Simulation summary

SiH3SiH2 adsorbed on Ru(10-15) was studied in rev-vdW-DF2 (remark: an adsorbate has partly split; some starts fell apart, so it may be short-lived), where its minimum bond length from adsorbed-species silicon to surface ruthenium equals 2.34 Å, its minimum bond length from adsorbed-species hydrogen to surface ruthenium equals 1.70 Å, its largest Si-H bond length inside the adsorbate equals 1.81 Å and its intra-adsorbate Si–Si bond length equals 2.91 Å.
Within DD-PBE0, Cl on O's site in amorphous InGaZnO4 of low density (4.75 g/cm³) (at an O site originally bonded to Zn at 1.95 Å, Zn at 2.00 Å, Zn at 2.05 Å, In at 2.06 Å) (remark: a learned potential made the glass; not checked against measurements; one site in one model; includes a lasting rearrangement of the glass) is found to have an energy of the oxygen vacancy filling reaction with half a molecule of Cl2 (defect charge 0 unfilled and +1 filled, Fermi level at the conduction band minimum, negative if favoured) of -1.46 eV and an energy of the oxygen vacancy filling reaction with half a molecule of Cl2 (defect charge +2 unfilled and +1 filled, Fermi level at the conduction band minimum, negative if favoured) of -3.04 eV.